First-principles data

PBEsol+D3(BJ) gives the (100) surface of Mg2AgAlS4 (I-42m) (5.7 Å film) (remark: doubtful: it includes the strain energy of another functional's geometry) a surface energy of 1.16 J/m².